First-principles data

GGA-PBEsol run on bromellite (beryllium oxide), at a pressure of 3 GPa finished: volume change = -1.336 %
GGA-PBEsol run on AlBP2 (P-4m2, tetragonal), at a pressure of 15 GPa finished: volume change = -10.06 %
GGA-PBEsol run on hexagonal close-packed zinc, at a pressure of 12 GPa finished: volume change = -10.61 %
GGA-PBEsol run on AlBAs2 (P-4m2, tetragonal), at a pressure of 4 GPa finished: volume change = -3.784 %
r²SCAN run on sodium hexafluoroantimonate (NaSbF6) (Fm-3m, cubic), at a pressure of 10 GPa (remark: doubtful) finished: volume change = -16.62 %
GGA-PBEsol run on wurtzite gallium nitride, at a pressure of 8 GPa finished: volume change = -3.827 %
GGA-PBEsol run on alpha-MoB2 (P6/mmm), at 10 GPa finished: volume change = -2.890 %
GGA-PBEsol run on Co2ZrSi2 (I4/mmm), at 5 GPa finished: volume change = -2.350 %
GGA-PBEsol run on lonsdaleite silicon, at a pressure of 8 GPa finished: volume change = -7.049 %
GGA-PBEsol run on wurtzite aluminum nitride, at a pressure of 3 GPa finished: volume change = -1.435 %
GGA-PBEsol run on Bi2Mg2Ca (P-3m1, trigonal), at a pressure of 1 GPa finished: volume change = -2.470 %
GGA-PBEsol run on 4H-silver, at a pressure of 2.5 GPa finished: volume change = -1.978 %